{"formula": "HfTiCu3", "sg": "P4/nmm", "case": "(100) surface, 7.9 Å film", "xc": "DFT-r2SCAN", "E_vac − E_F [eV]": 3.8}
{"formula": "ZrCo4P2", "sg": "P42/mnm", "case": "(001) surface, 8.7 Å film", "xc": "DFT-PBEsol", "E_vac − E_F [eV]": 4.6}